Q: What does DFT-r2SCAN give for the zirconium titanium chromium nitride Zr2Ti2CrN5 [I4mm] (remark: not the ground state)?
A: The unit-cell parameter a is 3.120 Å and the cell length c is 21.77 Å.

Q: What does DFT-r2SCAN give for the iridium platinum nickel silicide Ir2PtNiSi4 [Amm2]?
A: The unit-cell parameter a is 3.562 Å, the b-axis lattice constant is 5.947 Å, the cell length c is 10.02 Å, the ρ_calc is 11.75 g cm⁻³, the mean NN distance is 2.388 Å and the average nearest-neighbor distance around Ir (CN = 6) is 2.482 Å.